Simulation summary

An O atom (in C2CoNO3; bonded to C; O-C 1.17 Å) of reacted Co(CO)3(NO) (split into C2CoNO3 (on Ir) and CO (on Ir)) on clean Ir(111) (coverage 0.98 per nm²) was studied in r2SCAN on r2SCAN+rVV10 geometries (remark: other products may be lower), where its ground-state QTAIM charge of O equals -1.11 e, its Bader charge of O with the core hole (hole charge included) equals -0.73 e and its adsorbate's uptake of Bader electrons in response to core ionisation (overstates the charge transfer) equals 0.88.

A surface O atom (bonded to H and Hf, and to Ge of the adsorbate; 0.2 Å above the adsorbate-free surface's top heavy atom) beside intact adsorbed GeCl4 on hydroxylated (-111) face of monoclinic-phase HfO<sub>2</sub> bearing 2.3 terminal and 2.3 bridging OH groups per square nanometer (coverage 0.76 per nm²) was studied in r2SCAN on r2SCAN+rVV10 geometries (remark: at best metastable, as a reacted form is lower), where its ground-state QTAIM charge of O equals -1.28 e and its Bader charge of O with the core hole (hole charge included) equals -0.86 e.

The Y<sub>Zr</sub>-Al<sub>Hf</sub> associate in HZO (HfZrO<sub>4</sub>) in Pc (polar orthorhombic phase, Hf and Zr in alternate (001) planes, charge -2) was studied in r²SCAN, where its mean net Bader charge of 2 oxygen atoms located 3.1 Å from the center of the defect (algebraically lower of 2 site types there) equals -1.35 e, its partial charge q from Bader analysis of one O atom 3.1 Å away from the defect center, the higher in signed value of 2 types there equals -1.28 e, its Bader partial charge q on one oxygen atom lying 3.4 Å from the defect center equals -1.42 e, its Bader partial charge q on one zirconium atom lying 3.5 Å from the defect center equals 2.65 e, its Bader partial charge q on one oxygen atom lying 3.8 Å from the defect center equals -1.38 e and its Bader partial charge q on one oxygen atom lying 3.9 Å from the defect center equals -1.34 e.

Within r2SCAN on r2SCAN+rVV10 geometries, a surface O atom (bonded to H and 2 Al, and to Zr of the adsorbate; donating an H bond to O; 1.2 Å below the adsorbate-free surface's top heavy atom) beside intact adsorbed Zr(NEtMe)4 on amorphous Al<sub>2</sub>O<sub>3</sub> with 7.2 OH groups/nm² (coverage 0.45 per nm²) (remark: one small patch, and a learned potential made the glass; the surface is metastable, as it has a lower form; at best metastable, as a reacted form is lower; a bond of the surface opens) is found to have a ground-state QTAIM charge of O of -1.52 e and a Bader charge of O with the core hole (hole charge included) of -0.98 e.

The V<sub>Ge</sub>-Hf<sub>Ge</sub> associate in quartz-type germanium dioxide (charge 0, atom: O with 2 O at 1.41 to 1.50 Å and 1 Hf at 2.74 Å, part of the defect) was studied in r²SCAN, where its O Bader charge q (ground state) equals -0.10 e and its Δq<sub>Bader</sub>(O) relative to the pristine bulk equals 1.16 e.

Within r2SCAN on r2SCAN+rVV10 geometries, a surface O atom (bonded to Si, and to P of the adsorbate; 0.4 Å below the adsorbate-free surface's top heavy atom) beside the adsorbed product of the step O-H* + P(NMe2)3 → O-P(NMe2)2* + HNMe2 on α-cristobalite SiO2(101) with 4.9 single silanols per nm² (coverage 0.61 per nm²) (remark: the product may have lower forms) is found to have a ground-state QTAIM charge of O of -1.60 e and a Bader charge of O with the core hole (hole charge included) of -0.92 e.

Within r2SCAN on r2SCAN+rVV10 geometries, an O atom (in O2; bonded to O, and to Ga of the surface; accepting an H bond from N) of reacted O3 (split into H2NO (with NH2 from the slab, with no bond to the surface) and O2 (on Ga)) on GaN(10-10), with one NH2 on each top Ga and one H on each top N (coverage 1.01 per nm²) (remark: other products may be lower) is found to have a ground-state QTAIM charge of O of -0.60 e, a Bader charge of O with the core hole (hole charge included) of -0.34 e and an adsorbate's uptake of Bader electrons in response to core ionisation (overstates the charge transfer) of 0.48.

A surface O atom (bonded to H and Zn, and to B of the adsorbate; donating an H bond to O; 0.6 Å above the adsorbate-free surface's top heavy atom) beside reacted B2H6 (rearranged) on (0001)-oriented wurtzite-phase ZnO, surface-hydroxylated to 5.6 bridging OH groups/nm² (coverage 0.92 per nm²) was studied in r2SCAN on r2SCAN+rVV10 geometries (remark: the slab has an unscreened polarization field; other products may be lower), where its ground-state QTAIM charge of O equals -1.47 e and its Bader charge of O with the core hole (hole charge included) equals -0.87 e.

Within r2SCAN on r2SCAN+rVV10 geometries, a surface O atom (bonded to 2 La, and to Al of the adsorbate; accepting an H bond from O; 0.4 Å below the adsorbate-free surface's top heavy atom) beside the adsorbed product of the step O-H* + O-AlMe2* → (O)2AlMe* + CH4 (earlier: AlMe3 monomer binds at O-H and loses Me as CH4) on hydroxylated hexagonal La2O3(0001), with 10.0 OH per nm² (coverage 0.83 per nm²) (remark: one of several forms of this termination; the surface is metastable, as it has a lower form; the product may have lower forms) is found to have a ground-state QTAIM charge of O of -1.51 e.

Te<sub>O</sub> in beta-gallium oxide (charge +2, on the O site with 3 Ga at 1.84 to 1.94 Å, atom: O with 2 Ga at 1.93 to 2.08 Å and 1 Te at 2.04 Å, 2.0 Å from the defect) was studied in r²SCAN, where its O Bader charge q (ground state) equals -1.20 e and its Δq<sub>Bader</sub>(O) relative to the pristine bulk equals 0.10 e.

A surface O atom (bonded to Si, and to Ti of the adsorbate; level with the adsorbate-free surface's top heavy atom) beside the adsorbed product of the step O-H* + TiCl4 → O-TiCl3* + HCl on (100) surface of Si<sub>0.5</sub>Ge<sub>0.5</sub> with each dimer capped by OH at silicon and H at germanium, the groups alternating sides along the row (coverage 0.82 per nm²) was studied in r2SCAN on r2SCAN+rVV10 geometries (remark: one random arrangement of the alloy; the product may have lower forms), where its ground-state QTAIM charge of O equals -1.32 e.

Within r2SCAN on r2SCAN+rVV10 geometries, a surface O atom (bonded to Ti, and to Ti of the adsorbate; 0.5 Å below the adsorbate-free surface's top heavy atom) beside the adsorbed product of the step O-H* + TiBr4 → O-TiBr3* + HBr on hydroxylated anatase TiO<sub>2</sub>(001) surface (4.7 terminal OH/nm²) (coverage 0.78 per nm²) (remark: the real surface's full reconstruction is left out; the product may have lower forms) is found to have a ground-state QTAIM charge of O of -1.08 e and a Bader charge of O with the core hole (hole charge included) of -0.71 e.

The Zr<sub>Y</sub>-F<sub>O</sub> associate in cubic yttrium oxide (charge 0, on the Y site with 6 O at 2.25 to 2.33 Å) was studied in r²SCAN, where its Bader partial charge q on one oxygen atom lying 4.7 Å from the defect center equals -1.46 e, its Bader partial charge q on one oxygen atom lying 4.9 Å from the defect center equals -1.46 e, its Bader partial charge q on one yttrium atom lying 4.9 Å from the defect center equals 2.11 e and its Bader partial charge q on one oxygen atom lying 5.5 Å from the defect center equals -1.46 e.

Within r²SCAN, Mg on Zr's site next to a vacancy of O in monoclinic ZrO2 in P21/c (charge -2, on the O site with 4 Zr at 2.15 to 2.27 Å, atom: O with 2 Zr at 2.00 to 2.09 Å and 1 Mg at 2.02 Å, 2.0 Å from the defect) (remark: the vacancy's electrons may be shared out unevenly) is found to have an O Bader charge q (ground state) of -1.33 e and a Δq<sub>Bader</sub>(O) relative to the pristine bulk of -0.03 e.

Within r2SCAN on r2SCAN+rVV10 geometries, an O atom (bonded to Ru) of intact adsorbed RuO4 on clean Pt(111) (coverage 0.94 per nm²) (remark: a charge-transfer final state, so the main line may lie higher) is found to have a Bader charge of O with the core hole (hole charge included) of -0.49 e and an adsorbate's uptake of Bader electrons in response to core ionisation (overstates the charge transfer) of 0.96.

An O atom (bonded to C, and to 2 W of the surface) of intact adsorbed CF3COOH on clean W(110) (coverage 0.88 per nm²) was studied in r2SCAN on r2SCAN+rVV10 geometries, where its ground-state QTAIM charge of O equals -1.16 e, its Bader charge of O with the core hole (hole charge included) equals -0.75 e and its adsorbate's uptake of Bader electrons in response to core ionisation (overstates the charge transfer) equals 0.56.